Q: What does LDA (VWN) give for ordered LaSb0.75As0.25 [Pm-3m, cubic] (remark: doubtful: it includes the strain energy of another functional's geometry)?
A: The enthalpy of mixing ΔH_mix from the Fm-3m end members LaSb and LaAs is 33.57 meV/atom.

Task: estimate the SCAN result for ordered LaSb0.5As0.5 [P4/mmm, tetragonal] (remark: doubtful: it includes the strain energy of another functional's geometry).
Answer: enthalpy of mixing ΔH_mix from the Fm-3m end members LaSb and LaAs 46.69 meV/atom